V_Si near the interface of 4H-SiC with SiO2 on both polar c-plane faces, 4H-SiC(000-1)/SiO2, C face, interface 2, 1.3 Å inside the SiC, site coordination 4 C by TASK (remark: one site in one model; the defect moves or rebonds away from this site; the same calculation in HSE06 missed its lab check) -> trap energy ET − EV for the +2/+1 transition, with EV of 4H-SiC 0.95 eV, trap energy ET − EV for the +1/-1 transition, with EV of 4H-SiC 2.32 eV